rev-vdW-DF2 on r²SCAN+rVV10 geometries gives the reaction Mg-O + H2 → Mg-H + H-O of one molecule with one Mg-O bond in a-MgSiO3 (minimum encountered when sampling such bonds) (remark: barely checked against measurements; a learned potential made the glass; probably about 0.2 eV too low, to judge by coupled cluster on molecules; the search is unsure in glasses with a metal; includes a lasting rearrangement of the glass; a higher saddle may lie on the way) a ΔE‡ (relative to the separated gas molecule and glass) of 1.31 eV. PBE0-D3(BJ) on r²SCAN+rVV10 geometries predicts that the reaction Si-H + H2 → Si-H + H2 of one molecule with one Si-H bond in Si-rich hydrogenated amorphous silicon nitride (a-SiN:H, 13 at.% H, Si52N56H16 supercell) (for one typical 1.46 Å Si–H bond, with the attacked Si bonded to 1 H, 2 N and 1 Si, and the leaving H to 1 Si) (remark: barely checked against measurements; the glass is a bond-switching model; other bonds change too; probably about 0.2 eV too low, to judge by coupled cluster on molecules) has a ΔE‡ (relative to the separated gas molecule and glass) of 2.60 eV and an E_act with respect to the molecule's most favorable state next to the bond of 2.63 eV. PBE0-D3(BJ) on r²SCAN+rVV10 geometries gives the reaction Si-O + HCl → Si-Cl + H-O of one molecule with one Si-O bond in a-Si4O5N2 (for one 1.63 Å Si–O bond selected for low transition-state energy, attacked Si coordinated by 3 O and 1 N, leaving O by 2 Si, Si–O–Si angle 131°) (remark: barely checked against measurements; a learned potential made the glass; probably about 0.2 eV too low, to judge by coupled cluster on molecules; the attacked bond doesn't fully break) a ΔE‡ (relative to the separated gas molecule and glass) of 0.47 eV and an E_act with respect to the molecule's most favorable state next to the bond of 0.91 eV. RPBE//r²SCAN+rVV10 predicts that the reaction O-H* + WF6 → O-WF5* + HF (first ligand exchange) on hydroxylated (0001) surface of hexagonal La2O3 with 10.0 OH groups per nm² (cell cross-section 1.20 nm² parallel to the surface) (remark: r2SCAN+rVV10 missed its lab check on barriers; a higher saddle may lie on the way; other bonds change too) has a transition state energy with respect to the isolated reactants of -0.36 eV and a reverse barrier from the adsorbed products of 0.89 eV. r²SCAN on r²SCAN+rVV10 geometries predicts that the reaction Ge-O + HCl → Ge-Cl + H-O of one molecule with one Ge-O bond in a-GeO2 (one representative site, d(Ge–O) = 1.74 Å, ∠Ge–O–Ge = 127°, attacked Ge bound to 4 O, leaving O to 2 Ge) (remark: barely checked against measurements; a learned potential made the glass; other bonds change too; probably about 0.2 eV too low, to judge by coupled cluster on molecules; the attacked bond doesn't fully break; a higher saddle may lie on the way) has a ΔE‡ (relative to the separated gas molecule and glass) of 0.87 eV and an E_act with respect to the molecule's most favorable state next to the bond of 1.07 eV. rev-vdW-DF2 on r²SCAN+rVV10 geometries predicts that the reaction Se-Se + HCl → Se-Cl + H-Se of one molecule with one Se-Se bond in amorphous GeSe2 (at one 2.4 Å bond picked for a low transition state, with the attacked Se bonded to 1 Ge and 1 Se, and the leaving Se to 1 Ge and 1 Se at an angle of 94° to the bond) (remark: barely checked against measurements; a learned potential made the glass; probably about 0.2 eV too low, to judge by coupled cluster on molecules; the highest of 2 saddles) has a ΔE‡ (relative to the separated gas molecule and glass) of 1.14 eV and an E_act with respect to the molecule's most favorable state next to the bond of 0.99 eV. r²SCAN on r²SCAN+rVV10 geometries predicts that the reaction Si-C + CH3OH → Si-OCH3 + H-C of one molecule with one Si-C bond in amorphous SiOCN with 11% H (modelled as Si40O40N18C10H14) (at one 1.84 Å bond picked as typical, with the attacked Si bonded to 1 O and 3 C, and the leaving C to 2 H and 2 Si at angles of 105°, 109° and 114° to the bond) (remark: barely checked against measurements; the glass is a bond-switching model; probably about 0.2 eV too low, to judge by coupled cluster on molecules) has a ΔE‡ (relative to the separated gas molecule and glass) of 3.07 eV and an E_act with respect to the molecule's most favorable state next to the bond of 3.52 eV. r²SCAN+rVV10 gives the reaction O-H* + Cr(acac)3 → O-Cr(acac)2* + Hacac (first ligand exchange) on OH-terminated α-cristobalite SiO2(101), 4.9 single SiOH/nm² (cell cross-section 1.63 nm² parallel to the surface) (remark: this method missed its lab check on barriers; a structure isn't fully relaxed; the saddle may be that of another motion) a transition state energy with respect to the isolated reactants of -0.17 eV. r²SCAN on r²SCAN+rVV10 geometries gives the reaction Si-O + H2S → Si-SH + H-O of one molecule with one Si-O bond in organosilicate glass (SiCOH) with CH3/Si = 1/3 (Si30C10O55H30 model) (one representative site, d(Si–O) = 1.6 Å, ∠Si–O–Si = 145°, attacked Si bound to 4 O, leaving O to 2 Si) (remark: barely checked against measurements; the glass is a bond-switching model; probably about 0.2 eV too low, to judge by coupled cluster on molecules) a ΔE‡ (relative to the separated gas molecule and glass) of 2.78 eV and an E_act with respect to the molecule's most favorable state next to the bond of 2.86 eV. PBE0-D3(BJ) on r²SCAN+rVV10 geometries predicts that the reaction Si-O + H2 → Si-H + H-O of one molecule with one Si-O bond in amorphous SiOₓ with x = 1.5 (modelled as Si44O66) (at one 1.62 Å bond picked as typical, with the attacked Si bonded to 3 O and 1 Si, and the leaving O to 2 Si at an angle of 148° to the bond) (remark: barely checked against measurements; the glass is a bond-switching model; probably about 0.2 eV too low, to judge by coupled cluster on molecules) has a ΔE‡ (relative to the separated gas molecule and glass) of 2.58 eV and an E_act with respect to the molecule's most favorable state next to the bond of 2.63 eV. r²SCAN+rVV10 gives the reaction Si-C + H2S → Si-SH + H-C of one molecule with one Si-C bond in a-SiC:H with 42 at.% H (modeled as Si40C44H60) (bond length 1.89 Å, site chosen for a low product, attacked atom Si (4 C), leaving atom C (1 H, 3 Si, at 84°, 113° and 116° to the bond)) (remark: barely checked against measurements; the glass is a bond-switching model; probably about 0.2 eV too low, to judge by coupled cluster on molecules; the highest of 2 saddles) a ΔE‡ (relative to the separated gas molecule and glass) of 1.89 eV and an E_act with respect to the molecule's most favorable state next to the bond of 1.72 eV. r²SCAN+rVV10 gives the reaction Si-Si + HBr → Si-Br + H-Si of one molecule with one Si-Si bond in SiOₓ glass (x = 1.75, simulated as Si40O70) (minimum encountered when sampling such bonds) (remark: barely checked against measurements; the glass is a bond-switching model; probably about 0.2 eV too low, to judge by coupled cluster on molecules) a ΔE‡ (relative to the separated gas molecule and glass) of 0.76 eV.